Calculated properties

Crystal, Space group, Case, Theory, Result
Ni-Pb compound Ni₃Pb₄, C2/m, lattice fixed to that of Ni₃Sn₄, LDA, density of states within about 0.2 eV of the Fermi energy 0.486 states/eV per atom
Cs₂AlGaC₄O₁₂, P1̄, -, HSE06, cell length a 4.765 Å; lattice parameter b 7.391 Å; lattice parameter c 8.262 Å; mass density 3.704 g/cm³; mean distance to the closest neighbouring atom 1.521 Å